First-principles data

According to r²SCAN+rVV10, La2CoIn8 in P4/mmm has a density of states within about 0.4 eV of the Fermi level of 0.448 states/eV per atom.
According to r²SCAN, In2NAs in R3m, No. 160 has a volume of 21.5 Å³/atom.